Simulation summary

[MACE-MPA-0 (machine-learned potential)] MnFe2Ni5 (space group C222), +1% biaxial strain in the (001) plane: energy relative to the unstrained cell = 2.490 meV/atom, mean in-plane stress, positive in tension = 3.432 GPa
[PBEsol] Pt3S5Se, ultrathin sheet, biaxial in-plane strain ε = +1.5%: energy relative to the unstrained cell = 5.057 meV/atom, mean in-plane stress, positive in tension = 1.582 N/m
[PBE+D3(BJ)] tsumoite (bismuth monotelluride), +1.6% (0001) biaxial strain: energy relative to the unstrained cell = 3.489 meV/atom, mean in-plane stress, positive in tension = 0.999 GPa
[r2SCAN] zinc-blende aluminum nitride, -0.8% (001) biaxial strain: energy relative to the unstrained cell = 1.274 meV/atom, mean in-plane stress, positive in tension = -2.481 GPa
[revPBE+D3(BJ)] natrite (soda ash), +1.2% (100) biaxial strain: energy relative to the unstrained cell = 1.091 meV/atom, mean in-plane stress, positive in tension = 1.250 GPa
[PBEsol] NbTe4W, ultrathin sheet, biaxial in-plane strain ε = +2% (remark: doubtful): energy relative to the unstrained cell = 9.559 meV/atom
[MACE-MPA-0 (machine-learned potential)] ordered In0.75Ga0.25Se0.75S0.25, ultrathin sheet, biaxial in-plane strain ε = -2.4%: energy relative to the unstrained cell = 10.19 meV/atom, mean in-plane stress, positive in tension = -2.080 N/m
[PBEsol] Ga4N6ScY (space group Cm), -0.8% (100) biaxial strain: energy relative to the unstrained cell = 1.185 meV/atom, mean in-plane stress, positive in tension = -1.779 GPa